Calculated properties

Within r²SCAN, CdS in F-43m (in shear on (111) along [11-2], other stresses relaxed) is found to have an elastic strain energy per atom at a shear strain of 42% of 94.2 meV/atom, an elastic strain energy per atom at a shear strain of 43.5% of 99.1 meV/atom, an elastic strain energy per atom at a shear strain of 45.5% of 105.8 meV/atom and an elastic strain energy per atom at a shear strain of 49% of 115.9 meV/atom.
Within HSE, Zn interstitial near the amorphous HfO$_{2}$/amorphous InGaZn$_{4}$O$_{7}$ interface (1.0 Å into the amorphous InGaZn4O7 from interface 2, bonded to 4 O at charge +2) (remark: one site in one model; the defect moves or rebonds away from this site) is found to have a net spin moment, q = +2 of 0.00 μB, a shortest interatomic distance from the Zn atom to a bonded neighbour, O, charge state +2 of 1.929 Å and a net atomic charge on the Zn atom from IAO population analysis, charge state +2 of 1.49 e.
Within DD-PBE0 on HSE06 geometries, F on N's site next to Mg on Ga's site in wurtzite GaN in P63mc (charge 0, spin 1/2, about C1 symmetry, nucleus: F with 1 Mg at 1.99 Å and 2 Ga at 2.02 to 2.03 Å, part of the defect, 2.69 Å from the atom with the most spin) (remark: this charge is never the stable one) is found to have an isotropic ¹⁹F hyperfine coupling constant of 1199 MHz, an anisotropic hf coupling A$_{aniso}$ of ¹⁹F (A∥ = A$_{iso}$ + 2A_aniso) of 91.4 MHz and a N↑ − N↓ in the atom's Voronoi cell of 0.126 electrons.
gaseous Si(OH)3(OMe) (name: trihydroxy(methoxy)silane) was studied in binary-encounter-Bethe (BEB) theory on G0W0 levels//ωB97X-D3(BJ) (remark: not checked against measurements), where its energy of the electron-impact ionisation cross-section maximum equals 88 eV.